At the DFT-r2SCAN level, Ta<sub>3</sub>Nb<sub>6</sub>Pt (P2<sub>1</sub>/m) shows a Fermi-level DOS including spin-orbit effects of 0.86 per eV per atom and a cohesive energy with SOC of 6.76 eV per atom.

At the DFT-r2SCAN level, CuMnIn<sub>4</sub>S<sub>8</sub> (R3m) shows an elastic stiffness constant C<sub>11</sub> of 125 GPa, an elastic stiffness constant C<sub>12</sub> of 60.1 GPa, an elastic stiffness constant C<sub>13</sub> of 47.6 GPa, an elastic stiffness constant C<sub>33</sub> of 124 GPa, an elastic stiffness constant C<sub>44</sub> of 19.4 GPa and an elastic stiffness constant C<sub>14</sub> of 14.1 GPa.